Computed values

## (0 0 1) orthorhombic Sr$_4$Mn$_3$O$_{10}$ surface [Cmce], a half-occupied layer of O termination above SrMnO$_2$, from the bulk band edges
r²SCAN+U results
conduction band minimum below the vacuum level: 3.8 eV

## (1 0 0) monoclinic TiSi$_2$O$_6$ surface [C2/c], a half-occupied layer of O termination above Si, a half-occupied layer of O and O, from the bulk band edges
r2SCAN meta-GGA results
conduction band minimum below the vacuum level: 4.6 eV

## (0 0 1) tetragonal ErZnAsO surface [P4/nmm], a half-occupied layer of Zn termination above As, from the bulk band edges
r2SCAN meta-GGA results
remark: 4f levels left out
conduction band minimum below the vacuum level: 3.3 eV

## (2 1 1) cubic hafnium oxide surface, O (out of HfO$_2$) termination above HfO (out of HfO$_2$) and HfO$_2$, from the bulk band edges
HSE06 hybrid DFT results
conduction band minimum below the vacuum level: 2.9 eV
observed: HfO2 (phase not stated): electron affinity = 2.7 eV

## (0 0 1) orthorhombic chromium(II) orthosilicate surface [Fddd], 2 O termination above Cr$_2$Si, from the bulk band edges
HSE06 hybrid DFT results
conduction band minimum below the vacuum level: 2.4 eV

## YCuSe2 [C2/m], (001) surface, ending in Se over Y, from the bulk band edges
r2SCAN meta-GGA results
conduction band minimum below the vacuum level: 3.2 eV

## Sr2Mn(PO4)(P2O7) [P21/c], (001) surface, ending in half a plane of O over half a plane of O and P, from the bulk band edges
HSE06 hybrid DFT results
conduction band minimum below the vacuum level: 5.9 eV

## CoW2Cl10 [Cc], (001) surface, ending in 5 Cl over CoW2, from the bulk band edges
r²SCAN+U+rVV10 results
conduction band minimum below the vacuum level: 6.2 eV

## (1 1 0) orthorhombic aluminum vanadate surface [C222$_1$], O termination above AlVO$_2$, from the bulk band edges
r2SCAN meta-GGA results
conduction band minimum below the vacuum level: 5.0 eV

## (0 0 1) monoclinic In$_2$ZrF$_6$ surface [C2/m], In termination above 2 F, from the bulk band edges
HSE06 hybrid DFT results
conduction band minimum below the vacuum level: 2.3 eV

## (2 0 $\bar{1}$) α-Ga$_4$GeO$_8$ surface [C2/m], O termination above Ga, from the bulk band edges
HSE06 hybrid DFT results
conduction band minimum below the vacuum level: 5.8 eV

## Sr2CoNbO6 [Fm-3m], (100) surface, ending in Sr2O2 over CoNbO4, from the bulk band edges
HSE06 hybrid DFT results
conduction band minimum below the vacuum level: 1.1 eV